## HoRhO3 perovskite
an optimally tuned hybrid (PBE-based) results
remark: 4f levels left out
calculated difference between the minimum direct gap and the fundamental gap with the optimally tuned hybrid functional: 0.00 eV
optimally tuned αSR: 12.3 %
Wannier spread Ω of the orbital used for tuning: 1.27 Å²

## TlCu2O2 [Pbcm]
r2SCAN results
bulk modulus: 41 GPa